{"formula": "Sn2MgCdO6", "sg": "R3", "case": "(11-20) in-plane biaxial strain of -1.2%", "xc": "GGA-PBE", "reciprocal of the direction-averaged inverse hole effective mass [m0]": 2.291, "strain energy per atom [meV per atom]": 2.523, "avg. in-plane stress (+ = tension) [GPa]": -2.730}
{"formula": "BiSb5Te6", "sg": "P3m1", "case": "(0001) in-plane biaxial strain of +0.8%", "xc": "PBE+D3(BJ)", "theoretical band gap E_g [eV]": 0.00}
{"formula": "SiC", "sg": "P3m1", "xc": "PW91", "theoretical E_g (direct) [eV]": 2.897, "experiment": "SiC (3C, F-43m): smallest direct gap = 6.0 eV (298 K)"}
{"formula": "NdSm", "sg": "P6_3/mmc", "xc": "GGA-PBEsol", "lattice parameter a [angstrom]": 3.586, "lattice constant c [angstrom]": 11.58, "calculated density [g/cm³]": 7.587, "mean distance to the closest neighbouring atom [angstrom]": 3.560}
{"formula": "Cu2NiAl", "sg": "Fm-3m", "case": "at 6 GPa", "xc": "vdW-DF-cx", "electronic density of states near the Fermi level (within about 0.2 eV) [states/eV per atom]": 0.392, "avg. Fermi velocity v_F [10⁵ m/s]": 8.179}
{"formula": "CuKCl3", "sg": "Pm-3m", "case": "constrained to the KCdCl3 lattice", "xc": "optB88-vdW", "net magnetization [μB/atom]": 0.00}
{"formula": "Fe2Mn", "sg": "Cmme", "case": "(100) in-plane biaxial strain of +0.8%", "xc": "GGA-PBEsol", "atomic volume [Å³ per atom]": 10.8}
{"formula": "Mg2Li", "sg": "P6_3/mmc", "xc": "GGA-PBEsol", "total energy with respect to the P-3m1 structure [meV per atom]": -19.35}
{"formula": "CaNb2O6", "sg": "P42/mnm", "case": "-3.6% biaxial strain in the (001) plane", "xc": "GGA-PBE", "m_e* [m0]": 1.33}
{"formula": "Ga3LuO6", "sg": "R3", "xc": "MACE-MPA-0+D3(BJ) (machine-learned potential)", "elastic stiffness c44 [GPa]": 68.37}
{"formula": "GaInO3", "sg": "Pm-3m", "xc": "r2SCAN meta-GGA", "remark": "doubtful", "electronic density of states near the Fermi level (within about 0.2 eV) [states/eV per atom]": 0.257}
{"formula": "Ag5FBr4", "sg": "I4/mmm", "xc": "GFN1-xTB (tight binding)", "atomic volume [Å³ per atom]": 24.6}